trigonal ZrTi3C2S2 (space group P3m1, no. 156); SevenNet-0 (machine-learned potential); lowest optical phonon frequency at Γ (imaginary shown as negative): 96.40 cm⁻¹
orthorhombic Sc3GeSe2 (space group Immm, no. 71), [100] axis strained uniaxially by -3%; HSE06 hybrid DFT; mean atomic volume: 20.2 A^3/atom
SrMg2H6 (space group P-31m); vdW-DF-C09; mean atomic volume: 12.9 A^3/atom
TiNbGe (space group Pmm2); DFT (PBEsol); ρ(300 K): 28.7 μΩ-cm